DFT results

PBEsol run on Cu diffusion along the Rh(111)/O-terminated α-quartz SiO2(0001) coincidence interface, 13:4 coincidence cell, rotation angle 13.9°, SiO2 strained by -1.5% and -1.5% (remark: the same calculation in r2SCAN missed its lab check; an idealized interface) finished: energy of the substitutional Cu above the most stable state of Cu there = 0.00 eV, energy of the pair of substitutional Cu and a vacancy on Rh sites above the most stable state of Cu there = 0.08 eV, energy of the Cu interstitial or interstitialcy above the most stable state of Cu there = 0.49 eV